DFT results

an O vacancy with added H near the interface of amorphous SiO2 on amorphous InGaZnO4 (model 2), 3.2 Å into the amorphous InGaZnO4 from interface 1 by DFT (r2SCAN) (remark: one site in one model; includes a wider rearrangement of the stack; not checked against measurements) -> binding energy with respect to atomic H (positive = exothermic binding), q = +1 → +1 4.16 eV
an O vacancy with added H near the interface of amorphous Al2O3 on amorphous InGaZnO4, 5.1 Å into the amorphous Al2O3 from interface 2 by DFT (r2SCAN) (remark: one site in one model; not checked against measurements) -> binding energy with respect to atomic H (positive = exothermic binding), q = +1 → +1 3.62 eV